crystal	symmetry	case	theory	remark	result
orthorhombic NiScSi3	Cmmm, no. 65	(100) surface plane, film thickness 5.7 Å	BEEF-vdW	-	average DOS within approximately ±0.2 eV of the Fermi level 0.521 states/eV per atom
monoclinic Al5As3GaP3	Pm, no. 6	neutral Ga_As defect (site 3 of 3), cell size N_atoms = 24	HSE06	-	calculated largest Eg near the Fermi energy 0.505 eV; calculated HOMO-LUMO energy gap ΔEHL 0.000 eV
monoclinic Ge2In4Sr3	C2/m, no. 12	(110) surface plane, film thickness 4.3 Å	PBEsol	-	specific surface energy 0.72 J m⁻²
rhombohedral PdSe2Sn	R-3m, no. 166	-	PET-OMat-S (machine-learned potential)	-	shear modulus (VRH average) 25.02 GPa; modulus of elasticity (Hill average) 66.56 GPa; elastic stiffness constant C11 101.3 GPa; elastic stiffness constant C12 53.91 GPa; elastic stiffness constant C13 51.95 GPa; elastic stiffness constant C33 76.44 GPa
BeHg2Te3	Cmc21	(100) surface, 6.5 Å film	PBEsol	-	CBM depth below vacuum 3.84 eV
tetragonal PPd5Zn	P4/mmm, no. 123	As_P defect, 1 of 4 replaced	r2SCAN	-	a-axis lattice constant 3.908 Å; cell length c 6.825 Å; ⟨d⟩ from the doped site to its 8 NNs 2.465 Å; relative change in volume per atom 1.129 %
tetragonal Ba3O7Ta2	I4/mmm, no. 139	Nb_Ta defect, 1 of 4 replaced	r2SCAN+SOC	doubtful: it includes the strain energy of another functional's geometry	substitution energy 0.01 eV
orthorhombic Ge2SeTe	Pmc21, no. 26	-	LDA	-	average electron effective mass 0.20 m0
YFBr2	-	sheet	BEEF-vdW	-	CBM depth below vacuum 3.83 eV
cubic Ba2H6Os	Fm-3m, no. 225	(111) surface plane, film thickness 9.2 Å	N12-SX	-	ionisation energy 2.99 eV
tetragonal Pd6ZnZr	P4/mmm, no. 123	neutral V_Pd defect (site 2 of 2), cell size N_atoms = 32	optB86b-vdW	-	average DOS within approximately ±0.4 eV of the Fermi level 0.595 states/eV per atom
rhombohedral AlCTi2	R-3m, no. 166	neutral V_Ti defect, cell size N_atoms = 28	PBEsol	-	average DOS within approximately ±0.4 eV of the Fermi level 0.532 states/eV per atom
In4AsSb3	I-42m	neutral In vacancy, 32-atom cell, from the pure elements	SevenNet-l3i5 (machine-learned potential)	-	ΔEf 1.14 eV
Ca2GeO4	Fddd	Al substituting for Ge, 1 in 6	HISS	-	calculated largest Eg near the Fermi energy 5.000 eV; calculated HOMO-LUMO energy gap ΔEHL 0.738 eV; total magnetic moment per cell 1 μB; largest on-site spin moment 0.230 μB
Mg2STe	R3m	neutral S vacancy, 64-atom cell	PBEsol	-	calculated largest Eg near the Fermi energy 1.558 eV; calculated HOMO-LUMO energy gap ΔEHL 1.558 eV
tetragonal iron indium sulfide (FeIn2S4)	I-42m, no. 121	(101) surface plane, film thickness 9.9 Å	PBEsol	-	specific surface energy 0.52 J m⁻²
cubic PtSi2	Fm-3m, no. 225	Al_Pt defect, 1 of 16 replaced	r2SCAN+SOC	-	average DOS within approximately ±0.4 eV of the Fermi level 0.261 states/eV per atom
weissbergite (thallium antimony sulfide)	P-1, no. 2	Te_S defect (site 4 of 4), 1 of 16 replaced	PBEsol	-	a-axis lattice constant 6.068 Å; b 6.327 Å; cell length c 11.79 Å; average distance from the dopant atom to the nearest neighboring atom 2.861 Å; relative change in volume per atom 1.720 %
hexagonal GeRu3	P63/mmc, no. 194	-	r2SCAN	-	formation energy from the elements 0.14 eV per atom
orthorhombic BiSc4Te3	Cmmm, no. 65	-	SOGGA11	-	average DOS within approximately ±0.4 eV of the Fermi level 0.700 states/eV per atom
Au3InBi2	C2/m	Mg substituting for In, 1 in 6	optB88-vdW	doubtful: it includes the strain energy of another functional's geometry	substitution energy -0.48 eV
monoclinic AgAuCoNiSn4	Cm, no. 8	-	MACE-MPA-0 (machine-learned potential)	-	formation energy from the elements -0.12 eV per atom
monoclinic Ba2O6ReSr	C2/m, no. 12	neutral V_Ba defect, 30-atom simulation cell, with respect to the elemental phases	PBEsol	-	ΔEf 3.30 eV
ZrNiGe	P4/nmm	(100) surface, 13.3 Å film	HSE06	-	E_vac − EF 3.96 eV